First-principles data

At the r²SCAN level, an In atom (bonded to 5 O; 3.78 Å from the defect) at an O vacancy (charge 0; the missing O was bonded to 4 In; nearest metals In at 1.5 Å, In at 1.9 Å, In at 2.4 Å, In at 2.6 Å and In at 3.7 Å) in amorphous In-Ga-Zn oxide (In:Ga:Zn = 10:1:1) (remark: not checked against measurements; a learned potential made the glass; includes a lasting rearrangement of the glass; with the core hole its sign may differ) shows an initial-state In 1s binding-energy shift (relative to its element's mean in the defect-free film) of -0.36 eV and an initial-state In 1s binding-energy shift (relative to the same atom without the defect) of -0.03 eV. According to r²SCAN, an In atom (bonded to 4 O; to 5 O without the defect; 2.62 Å from the defect) at an O vacancy holding two H (charge +2; as one H on metal and a hydroxyl; the missing O was bonded to 1 In and 2 Ga; nearest metals Ga at 1.8 Å, In at 2.2 Å, Ga at 2.5 Å, Ga at 3.4 Å and Ga at 3.8 Å) in non-crystalline In–Ga–Zn oxide with [In]:[Ga]:[Zn] = 2:3:1 (remark: not checked against measurements; a learned potential made the glass; without the cell's charged background, about 0.2 eV higher per unit of positive charge; with the core hole its sign may differ) has an initial-state In 1s binding-energy shift (relative to its element's mean in the defect-free film) of 0.54 eV and an initial-state In 1s binding-energy shift (relative to the same atom without the defect) of 0.38 eV. At the r²SCAN level, an In atom (bonded to 5 O; 3.05 Å from the defect) at an O vacancy with one H 2.2 Å away (charge -1; as H on metal; the missing O was bonded to 1 In, 1 Ga and 2 Zn; the metals nearest to the vacant site are Zn at 1.4 Å, Ga at 1.5 Å, Zn at 2.0 Å, In at 2.4 Å and Zn at 3.4 Å) in non-crystalline In–Ga–Zn oxide with [In]:[Ga]:[Zn] = 4:2:3 (remark: not checked against measurements; a learned potential made the glass; it may ionize in a larger cell; metals trap two of the electrons, and in HSE06 such forms are almost never as stable as charge +1; without the cell's charged background, about 0.2 eV higher per unit of positive charge; with the core hole its sign may differ) shows an initial-state In 1s binding-energy shift (relative to its element's mean in the defect-free film) of 0.07 eV and an initial-state In 1s binding-energy shift (relative to the same atom without the defect) of -0.06 eV. At the r²SCAN level, an In atom (bonded to 4 O and 1 H; to 6 O without the defect; 1.85 Å from the defect) at an O vacancy holding one H (charge -1; as H on metal; the missing O was bonded to 3 In and 1 Zn; nearest metals Zn at 1.7 Å, In at 1.9 Å, In at 2.0 Å, In at 2.4 Å and Ga at 3.7 Å) in amorphous In-Ga-Zn oxide (In:Ga:Zn = 2:1:1) (remark: not checked against measurements; a learned potential made the glass; it may ionize in a larger cell; metals trap two of the electrons, and in HSE06 such forms are almost never as stable as charge +1; without the cell's charged background, about 0.2 eV higher per unit of positive charge; with the core hole its sign may differ) shows an initial-state In 1s binding-energy shift (relative to its element's mean in the defect-free film) of -0.22 eV and an initial-state In 1s binding-energy shift (relative to the same atom without the defect) of 0.06 eV. At the r²SCAN level, an In atom (bonded to 5 O; 3.90 Å from the defect) at an O vacancy holding one H (charge +1; as H on metal; the missing O was bonded to 1 In and 3 Zn; nearest metals In at 1.8 Å, Zn at 2.1 Å, Zn at 2.3 Å, Zn at 3.1 Å and Zn at 3.3 Å) in a-InZnO (In:Zn = 1:1) (remark: not checked against measurements; a learned potential made the glass; includes a lasting rearrangement of the glass; without the cell's charged background, about 0.2 eV higher per unit of positive charge; with the core hole its sign may differ) shows an initial-state In 1s binding-energy shift (relative to its element's mean in the defect-free film) of -0.14 eV and an initial-state In 1s binding-energy shift (relative to the same atom without the defect) of -0.13 eV. According to r²SCAN, an In atom (bonded to 5 O; to 6 O without the defect; 3.68 Å from the defect) at an O vacancy with one H 3.7 Å away (charge -1; as H on metal; the missing O was bonded to 1 In and 2 Ga; the metals nearest to the vacant site are In at 1.5 Å, In at 2.0 Å, In at 2.4 Å, In at 3.3 Å and Ga at 3.3 Å) in amorphous In-Ga oxide (In:Ga = 1:1) (remark: not checked against measurements; a learned potential made the glass; it may ionize in a larger cell; metals trap two of the electrons, and in HSE06 such forms are almost never as stable as charge +1; without the cell's charged background, about 0.2 eV higher per unit of positive charge; with the core hole its sign may differ) has an initial-state In 1s binding-energy shift (relative to its element's mean in the defect-free film) of -0.24 eV and an initial-state In 1s binding-energy shift (relative to the same atom without the defect) of -0.20 eV. According to r²SCAN, an In atom (bonded to 6 O; 2.82 Å from the defect) at two interstitial H from a split H2 (charge 0; as one H on metal and a hydroxyl; the metals nearest to either H are Zn at 1.7 Å, Zn at 1.8 Å, Zn at 2.2 Å, In at 2.6 Å and In at 2.8 Å) in amorphous In-Ga-Zn oxide (In:Ga:Zn = 2:1:3) (remark: not checked against measurements; a learned potential made the glass; with the core hole its sign may differ) has an initial-state In 1s binding-energy shift (relative to its element's mean in the defect-free film) of 0.17 eV and an initial-state In 1s binding-energy shift (relative to the same atom without the defect) of 0.32 eV. According to r²SCAN, an In atom (bonded to 5 O; 3.91 Å from the defect) at interstitial H (charge -1; as H on metal; nearest metals Zn at 1.7 Å, In at 2.1 Å, In at 3.0 Å, Zn at 3.3 Å and In at 3.9 Å) in amorphous In-Zn oxide (In:Zn = 2:1) (remark: not checked against measurements; a learned potential made the glass; usually not the lowest form at this charge; without the cell's charged background, about 0.2 eV higher per unit of positive charge; with the core hole its sign may differ) has an initial-state In 1s binding-energy shift (relative to its element's mean in the defect-free film) of -0.12 eV and an initial-state In 1s binding-energy shift (relative to the same atom without the defect) of 0.01 eV. According to r²SCAN, an In atom (bonded to 6 O; 3.89 Å from the defect) at an O vacancy holding one H (charge +1; as H on metal; the missing O was bonded to 1 In and 2 Zn; nearest metals Zn at 1.9 Å, Zn at 2.0 Å, In at 2.1 Å, In at 3.3 Å and Ga at 3.4 Å) in non-crystalline In–Ga–Zn oxide with [In]:[Ga]:[Zn] = 3:1:2 (remark: not checked against measurements; a learned potential made the glass; without the cell's charged background, about 0.2 eV higher per unit of positive charge; with the core hole its sign may differ) has an initial-state In 1s binding-energy shift (relative to its element's mean in the defect-free film) of 0.26 eV and an initial-state In 1s binding-energy shift (relative to the same atom without the defect) of 0.03 eV. At the r²SCAN level, an In atom (bonded to 6 O; 3.85 Å from the defect) at an O vacancy holding one H (charge +1; as H on metal; the missing O was bonded to 1 In, 1 Ga and 1 Zn; nearest metals Ga at 1.9 Å, Zn at 2.2 Å, Zn at 2.7 Å, In at 3.0 Å and Ga at 3.7 Å) in non-crystalline In–Ga–Zn oxide with [In]:[Ga]:[Zn] = 2:1:2 (remark: not checked against measurements; a learned potential made the glass; without the cell's charged background, about 0.2 eV higher per unit of positive charge; with the core hole its sign may differ) shows an initial-state In 1s binding-energy shift (relative to its element's mean in the defect-free film) of 0.44 eV and an initial-state In 1s binding-energy shift (relative to the same atom without the defect) of 0.09 eV. At the r²SCAN level, an In atom (bonded to 6 O; 3.29 Å from the defect) at an O vacancy (charge +2; the missing O was bonded to 1 In and 2 Ga; nearest metals Ga at 1.9 Å, Ga at 2.1 Å, In at 2.1 Å, In at 3.3 Å and Ga at 3.5 Å) in amorphous In-Ga-Zn oxide (In:Ga:Zn = 3:2:1) (remark: not checked against measurements; a learned potential made the glass; includes a lasting rearrangement of the glass; without the cell's charged background, about 0.2 eV higher per unit of positive charge; with the core hole its sign may differ) shows an initial-state In 1s binding-energy shift (relative to its element's mean in the defect-free film) of 0.18 eV and an initial-state In 1s binding-energy shift (relative to the same atom without the defect) of 0.21 eV. According to r²SCAN, an In atom (bonded to 6 O; 3.45 Å from the defect) at an O vacancy (charge 0; the missing O was bonded to 3 In; nearest metals In at 1.6 Å, In at 1.9 Å, In at 2.3 Å, In at 3.3 Å and In at 3.5 Å) in a-InGaO (In:Ga = 2:1) (remark: not checked against measurements; a learned potential made the glass; with the core hole its sign may differ) has an initial-state In 1s binding-energy shift (relative to its element's mean in the defect-free film) of 0.53 eV and an initial-state In 1s binding-energy shift (relative to the same atom without the defect) of -0.06 eV. According to r²SCAN, an In atom (bonded to 5 O; to 6 O without the defect; 3.36 Å from the defect) at an O vacancy (charge 0; the missing O was bonded to 1 In and 2 Ga; nearest metals Ga at 1.4 Å, Ga at 1.5 Å, In at 3.3 Å, In at 3.4 Å and Ga at 3.5 Å) in non-crystalline In–Ga–Zn oxide with [In]:[Ga]:[Zn] = 1:2:1 (remark: not checked against measurements; a learned potential made the glass; includes a lasting rearrangement of the glass; with the core hole its sign may differ) has an initial-state In 1s binding-energy shift (relative to its element's mean in the defect-free film) of 0.59 eV and an initial-state In 1s binding-energy shift (relative to the same atom without the defect) of 0.58 eV. At the r²SCAN level, an In atom (with a share of the trapped electrons; neighbours O at 2.16, 2.16, 2.21, 2.23 and 2.26 Å; nearest metal Ga at 2.93 Å; 3.87 Å from the defect) at interstitial H (charge -1; as a hydroxyl; nearest metals In at 2.4 Å, Ga at 2.5 Å, In at 2.5 Å, In at 2.6 Å and Zn at 2.7 Å) in non-crystalline In–Ga–Zn oxide with [In]:[Ga]:[Zn] = 4:1:1 (remark: not checked against measurements; a learned potential made the glass; it may ionize in a larger cell; metals trap two of the electrons, and in HSE06 such forms are almost never as stable as charge +1; includes a lasting rearrangement of the glass; without the cell's charged background, about 0.2 eV higher per unit of positive charge; with the core hole its sign may differ) shows an initial-state In 1s binding-energy shift (relative to its element's mean in the defect-free film) of 0.06 eV and an initial-state In 1s binding-energy shift (relative to the same atom without the defect) of 0.28 eV. According to r²SCAN, an In atom (bonded to 5 O; 2.65 Å from the defect) at interstitial H (charge -1; as a hydroxyl; nearest metals Zn at 2.4 Å, Ga at 2.4 Å, In at 2.7 Å, Zn at 2.8 Å and Zn at 2.8 Å) in non-crystalline In–Ga–Zn oxide with [In]:[Ga]:[Zn] = 1:3:2 (remark: not checked against measurements; a learned potential made the glass; metals trap two of the electrons, and in HSE06 such forms are almost never as stable as charge +1; without the cell's charged background, about 0.2 eV higher per unit of positive charge; with the core hole its sign may differ) has an initial-state In 1s binding-energy shift (relative to its element's mean in the defect-free film) of 0.14 eV and an initial-state In 1s binding-energy shift (relative to the same atom without the defect) of 0.09 eV. At the r²SCAN level, an In atom (bonded to 5 O; 3.90 Å from the defect) at an O vacancy holding one H (charge +1; as H on metal; the missing O was bonded to 3 In and 2 Zn; nearest metals Zn at 1.9 Å, In at 2.1 Å, In at 2.5 Å, In at 2.7 Å and Zn at 2.7 Å) in a-InZnO (In:Zn = 1:2) (remark: not checked against measurements; a learned potential made the glass; without the cell's charged background, about 0.2 eV higher per unit of positive charge; with the core hole its sign may differ) shows an initial-state In 1s binding-energy shift (relative to its element's mean in the defect-free film) of 0.25 eV and an initial-state In 1s binding-energy shift (relative to the same atom without the defect) of -0.03 eV.